| Formula | Theory | Energy relative to the hcp structure [meV/atom] |
|---|---|---|
| fcc titanium | MEAM (force field) | 48.24 |